First-principles data

When the reaction of adsorbed Mo(NH₂)Cl with adsorbed H to produce adsorbed Mo(NH₂) and HCl on the Mo/N-terminated (001) surface of β-Mo₂N is calculated with rev-vdW-DF2 (remark: this method puts whole depositions too far uphill; the program warned about an electronic state), the reaction energy at infinite separation of the adsorbed species is 2.66 eV.
We ran hybrid DFT (HSE06) on Ge on Si's site next to interstitial Si in diamond cubic Si (space group Fd-3m) (charge +1, spin 1/2, about Cs symmetry, nucleus: Si with 5 Si at 2.35 to 2.47 Å, 2.41 Å from the atom with the most spin, mean of 2 alike) (remark: this charge is never the stable one; the isotropic part lacks core polarization) and found that its ²⁹Si Fermi contact term is -41.0 MHz and its A_dip(²⁹Si) (A∥ = A_iso + 2A_dip) is -3.22 MHz.
We ran LAK ΔSCF on r2SCAN geometries on an In atom (with a share of the trapped electrons; neighbours O at 2.14, 2.14 and 2.18 Å; nearest metal In at 2.96 Å; 1.87 Å from the defect) at an O vacancy (charge 0; the missing O was bonded to 3 In; nearest metals In at 1.9 Å, In at 2.0 Å, In at 3.0 Å, Zn at 3.3 Å and In at 3.6 Å) in amorphous InGaZnO4 of low density (4.75 g/cm³) (remark: not checked against measurements; a learned potential made the glass) and found that its In 3d core-level binding energy shift relative to the In average in the defect-free film is -0.58 eV.
We ran r2SCAN+rVV10 on an unsupported (001) nanosheet comprising 6 cationic layers of orthorhombic Pca21-Hf₀.₅Zr₀.₅O₂ (polar axis c, Hf and Zr in alternate planes, with 1 H2O taken up on each face per 26 Å² cell, faces named by its polarization as cut) (remark: not checked against measurements) and found that its bulk energy of the parent phase with respect to monoclinic P21/c bulk is 39.3 meV per cation.
We ran rev-vdW-DF2 on r2SCAN+rVV10 geometries on one Ta atom on suspended single-layer 1H-WSe₂ with one O substituting for Se on the upper side (remark: not checked against measurements; a trap on the path costs more to leave; from below, a trap on the path costs more to leave; the highest hop lies on one face, not in the crossing; assumes that the spin changes freely) and found that its energy barrier for penetration through the sheet from above, measured from the landing site is 2.49 eV and its activation energy for passing through the sheet from below, starting from the landing site is 0.04 eV.
When O₃ adsorbed on 4H-SiC(0001) with monolayer OH termination of the top Si atoms (coverage 1.02 per nm², intact) is calculated with r2SCAN+rVV10 (remark: the gap nearly closes, so it's sensitive to the cell and method; an idealized termination), the q_ads (Bader, net) is -0.08 e and the adsorption-induced change in vacuum level, ΔE_vac is 0.08 eV.
When wurtzite GaN with 12.5% Sr and 12.5% Hf on the cation sublattice (stress-free, one quasi-random Ga36Sr6Hf6N48 cell, single domain) is calculated with DFT (LDA) (remark: the same calculation in r2SCAN+rVV10 missed its lab check), the d33 piezoelectric coefficient is 6.5 pm/V, the d31 piezoelectric coefficient is -3.1 pm/V, the d15 piezoelectric coefficient is -4.9 pm/V and the d33,f piezo coefficient of a clamped thin film (c-axis direction) is 3.89 pm/V.
We ran ωB97M-V/C-PCM//B3LYP-D4 on aqueous Si-N bond scission in Si(NHSiH₃)₂F-NHSiH₃ (a cluster representing silicon nitride) by H₃PO₄ in the presence of H₃O⁺ (3 further explicit waters, etchant at 1 mol/L, its parts already together, associative path) (remark: this method missed its lab check; ωB97M-V's Si-N barriers are far below those from measured etch rates) and found that its free energy of activation ΔG_act (25 °C, max. rise from reactants or any prior minimum) is 26.1 kJ/mol and its common logarithm of the transition-state theory (TST) rate per bond per second with 1 molar pre-associated etchant at 25 °C is 8.2.